DFT results

| formula | space group | system | theory | strain energy per atom [meV atom⁻¹] | mean in-plane normal stress in the tension-positive convention [GPa] |
|---|---|---|---|---|---|
| Cd$_2$SSe | P-4m2 | biaxially strained by +4.5% in the (110) plane | PET-OMAD-S (machine-learned potential) | 13.52 | 1.850 |